{"formula": "c-silicon", "case": "Co_i migration, path: the lowest for long-range travel, charge +1", "xc": "DFT (PBEsol)", "activation energy for migration [eV]": 0.37}
{"formula": "adatom of niobium on the D022-ordered Al3Nb(103) surface terminated by aluminum", "case": "ideal cut, lowest-energy termination", "xc": "DFT (PBEsol)", "remark": "the same calculation in r2SCAN missed its lab check on pure metals' adatoms; its lowest form is Nb on Al's site plus Al adatom; uses lower magnetic states in which it wasn't relaxed; this ideal face wouldn't be stable in equilibrium", "migration energy along [010] [eV]": 1.19, "effective diffusion barrier along [010], formation energy plus migration barrier, stoichiometric crystal at 300 °C [eV]": 2.57, "height of the saddle point above the unreconstructed defect for motion along [010] [eV]": 0.82}
{"formula": "diffusion of the O vacancy along the (001) twin boundary in monoclinic HfO2", "case": "charge +2", "xc": "hybrid DFT (HSE06)", "remark": "not checked against measurements; no finite-size charge correction", "migration energy along [100] [eV]": 1.32, "migration energy along [010] [eV]": 1.28, "lowest activation energy for migration along the boundary minus that in the bulk [eV]": 0.44}
{"formula": "alpha-quartz silicon dioxide", "case": "Fe_i migration, path: the lowest for long-range travel along one line, charge +1", "xc": "DFT (PBEsol)", "remark": "not checked against measurements", "activation energy for migration [eV]": 0.14, "pressure derivative of the migration barrier, dE_m/dP [Å3]": -4.5}
{"formula": "NiSi", "sg": "Pnma", "case": "Ti migration by the vacancy mechanism, on Ni's site, paired with a vacancy of Ni, axes b < a < c", "xc": "PBEsol on r2SCAN geometries", "remark": "not checked against measurements; an upper bound; activation energies built on it missed their lab check", "migration energy along [010] [eV]": 2.17, "upper bound on the 3D migration barrier [eV]": 2.61, "highest transition-state energy among the impurity hops, referenced to the ground-state impurity–vacancy complex [eV]": 0.72}
{"formula": "4H-silicon carbide", "sg": "#186", "case": "V_C-mediated N_C diffusion, path: the lowest for long-range travel within one plane, charge +2", "xc": "DFT (PBEsol)", "remark": "the pair may not be bound; not checked against measurements", "activation energy for migration [eV]": 3.98}
{"formula": "Mo vacancy on Al/Mo-terminated A15 Mo3Al(100)", "case": "ideal cut, lowest-energy termination", "xc": "DFT (r2SCAN)", "remark": "this method missed its lab check on pure metals' adatoms; a lower path may exist; may include the magnetism of the slab's underside; uses lower magnetic states in which it wasn't relaxed; this ideal face wouldn't be stable in equilibrium", "E_mig along the faster of two orthogonal surface directions [eV]": 1.46, "activation energy of diffusion, formation plus migration (along the faster of two perpendicular surface axes, stoichiometric crystal at 300 °C) [eV]": 2.50, "barrier height for defect migration along the slower of two perpendicular surface axes [eV]": 2.90, "activation energy of diffusion, formation plus migration (along the slower of two perpendicular surface axes, stoichiometric crystal at 300 °C) [eV]": 3.95}
{"formula": "titanium mononitride", "sg": "#225", "case": "vacancy-mediated Al diffusion, on N's site, paired with a vacancy of N", "xc": "HSE06 on r2SCAN geometries", "remark": "not checked against measurements; a hybrid on so coarse a k-mesh is unreliable in a metal; activation energies built on it missed their lab check", "barrier to long-range 3D migration [eV]": 2.08}